Computed values

Compound & Symmetry & Case & Functional & Remark & Result \\
\hline
2H-YCuO2 & - & under biaxial strain of +2.4% in the (10-10) plane & MVS & doubtful & direction-averaged hole mass mh (harmonic mean) 1.945 m0 \\
rhombohedral HgZn6Se7 & R3m & - & DFT-r2SCAN & - & direction-averaged hole mass mh (harmonic mean) 0.368 m0; GH 26.46 GPa; Young's modulus E in the Hill approximation 69.54 GPa; C11 102.3 GPa; C12 42.98 GPa \\
tetragonal CuPN2 & I-42d & - & DFT-r2SCAN & - & direction-averaged hole mass mh (harmonic mean) 2.051 m0; 50th-percentile optical transition energy 8.432 eV \\
rhombohedral Li4BaAs2 & R-3m & - & DFT-PBEsol & - & direction-averaged hole mass mh (harmonic mean) 0.374 m0 \\
monoclinic LiH4PCO3 & P21/c & uniaxial [010] strain of +2.4% & r2SCAN+D3(BJ)-ATM & doubtful & direction-averaged hole mass mh (harmonic mean) 4.034 m0 \\
trigonal Pb5BeS3Se3 & P3m1 & - & DFT-r2SCAN & - & direction-averaged hole mass mh (harmonic mean) 1.059 m0 \\
monoclinic Ba2SrPbTe4 & P2/m & - & DFT-r2SCAN & - & direction-averaged hole mass mh (harmonic mean) 0.637 m0; GH 19.65 GPa; Young's modulus E in the Hill approximation 49.47 GPa; ν_VRH 0.259; longitudinal sound velocity vl (polycrystalline) 3.287 km/s \\
monoclinic BaSrSn2Se4 & P2/m & - & DFT-r2SCAN & doubtful & direction-averaged hole mass mh (harmonic mean) 0.335 m0 \\